We ran r²SCAN+rVV10 on Sc₆Zr₃Ru₄Cd₂Zn₃ (P3̄m1, No. 164) and found that its bulk modulus is 115 GPa.
Experimentally, SrO (Fm-3m) has a bulk modulus of 89.28 GPa (298 K, isothermal). When zinc-blende strontium oxide (F4̄3m, No. 216) is calculated with r²SCAN+rVV10, the bulk modulus is 67 GPa.
We ran DFT-PBEsol on BaAs2O6 (P4132) and found that its bulk modulus is 104 GPa.
In experiments on TiO2 (tetragonal), the bulk modulus is 206 GPa (polycrystal, 293 K). When TiO2 (C2/c) is calculated with DFT-r2SCAN, the bulk modulus is 30 GPa.
We ran DFT-r2SCAN on calcium selenate (Cmce, No. 64) and found that its bulk modulus is 68 GPa.
We ran DFT-r2SCAN on Co3Ni (P63/mmc) and found that its bulk modulus is 228 GPa.
We ran r²SCAN+U+rVV10 on BaFe₂O₃(OH)₂·7H₂O (P1̄, No. 2) and found that its bulk modulus is 29 GPa.
We ran DFT-r2SCAN on YMgCu₄ (Cmmm, No. 65) and found that its bulk modulus is 96 GPa.
We ran DFT-r2SCAN on SrGe2Si2O7 (R-3) and found that its bulk modulus is 78 GPa.
We ran DFT-r2SCAN on TiMoAl₆ (P4/mmm, No. 123) and found that its bulk modulus is 134 GPa.
We ran r²SCAN+U on LiNbO3-type FeInO3 (R3c) and found that its bulk modulus is 186 GPa.
We ran DFT-r2SCAN on Ba₃SrCa₄Si₄ (Pm, No. 6) and found that its bulk modulus is 34 GPa.